First-principles data

| compound | space group | method | result |
|---|---|---|---|
| tetragonal Hf3Pd2Zn | No. 99 | DFT-r2SCAN | ρ 12.56 g/cc; average nearest-neighbor distance 2.796 Å; a 3.271 Å; lattice parameter c 10.06 Å; average distance from the Hf site to the atoms in its nearest-neighbour shell 3.072 Å |
| rhombohedral BeHgZn3S5 | No. 160 | DFT-r2SCAN | ρ 4.774 g/cc; average nearest-neighbor distance 2.285 Å; a 3.788 Å; lattice parameter c 47.54 Å; mean distance d_avg of the 4 nearest atoms from the Be site 2.231 Å |